Simulation summary

At the LDA on r2SCAN+rVV10 geometries level, a freestanding (100)-oriented tetragonal Hf$_{0.5}$Zr$_{0.5}$O$_2$ (P42/nmc) thin film with a thickness of 3 cation layers (hkl relative to a 3.6 Å × 3.6 Å × 5.2 Å cell, alternating Hf and Zr cation planes, unpassivated) (remark: not checked against measurements; the film left that phase as it relaxed, and what it became depends on the search) shows a size of the vacuum-level shift from one face to the other of 0.41 eV.